[PBEsol] pristine Mo(110), band of the bend of CH bonded to two C and two Mo (mixed with the C-C stretch of CH bonded to two C and Mo; the highest in wavenumber of 7 such; one mode per cell) at the reacting site before the step C5H5* → C5H4* + H* (earlier: Cp is adsorbed alone), lateral cell size 1.1 nm² (remark: not checked against measurements): absolute IR intensity A per cell (E-field perpendicular to the surface) = 0.0 km/mol
[r²SCAN+rVV10] adsorbate-free β-Si3N4(0001), O atom (in C12H9Co2O6; bonded to C, and to Si of the surface; O-C 1.32 Å, O-surface Si 1.69 Å; one of 2 alike) of reacted dicobalt hexacarbonyl tert-butylacetylene (split into C12H9Co2O6 (on N and Si) and H (on N)), adsorbed at a surface density of 0.67 × 10¹⁴ per cm² (remark: the surface is metastable, as it has a lower form; other products may be lower): vertical distance above the highest heavy atom of the adsorbate-free surface = 0.9 angstrom
[harmonic transition-state theory on optB88-vdW//rev-vdW-DF2] detachment of acac from BH2 in BH2OC(CH3)(CHC(CH3)(O))* on Ru(0001), with both fragments remaining adsorbed, acac: acetylacetonate (remark: the same calculation in rev-vdW-DF2 missed its lab check on barriers; a lower, chelated state may have been missed): base-10 logarithm of the forward reaction rate constant in s⁻¹ at 200 °C = 2.7, base-10 logarithm of the forward reaction rate constant in s⁻¹ at 300 °C = 4.5, base-10 logarithm of the forward reaction rate constant in s⁻¹ at 400 °C = 5.9
[HSE06 ΔSCF on r²SCAN+rVV10 geometries] GaAs(100)-(2×2), ending in As dimers with one H each, C atom (in C5H16NSi, which has no bond to the surface; bonded to 3 H and N; one of 2 alike) of reacted SiMe3(NMe2) (turned into C5H16NSi (with H from the slab, with no bond to the surface)), adsorbed at a surface density of 0.78 × 10¹⁴ per cm² (remark: its lab check passed, but had no case like this; other products may be lower): C 1s BE (vs. E_vac of the adsorbate-free surface, one-point calibration to experiment) = 291.82 eV
[PBEsol on r²SCAN geometries] Co atom inserted into amorphous SrTiO3, net charge +2, mean of the cells (remark: not checked against measurements; a learned potential made the glass): energy barrier to migrate 10 Å from the most stable site = 1.92 eV
[TASK on r²SCAN geometries] BP (F-43m) with Ge on 3.12% of the B sites (1.3×10²¹ cm⁻³), periodic array of neutral dopants, at the undoped r2SCAN lattice, no spin-orbit coupling (remark: the same calculation in HSE06 missed its lab check): calculated change in E_g with doping (host-like valence edge to host-like conduction edge) = -0.102 eV
[r2SCAN] O vacancy in amorphous In-Ga-Sn-Zn oxide (In:Ga:Sn:Zn = 2:1:1:2), mean value over the sites (remark: a learned potential made the glass; probably too shallow; leaves out levels buried in the valence band, so may be too shallow; some of its traps are shallow in r2SCAN, and may ionise in a larger cell): filled KS defect level referenced to the conduction-band minimum, charge 0 = -0.57 eV
[optB88-vdW//rev-vdW-DF2] dissociation of adsorbed H2O2 into adsorbed OOH and H on Rh(111) at an EtCp precoverage of 1.9 nm⁻², simulation cell of 1.57 nm² in the surface plane (remark: the same calculation in rev-vdW-DF2 missed its lab check on clean surfaces' barriers; a reactant or product has no intact minimum; the clean surface's cell may differ in width; the clean surface's value is doubtful): ΔE_TS relative to the clean surface (gas-phase reference for both) = -0.02 eV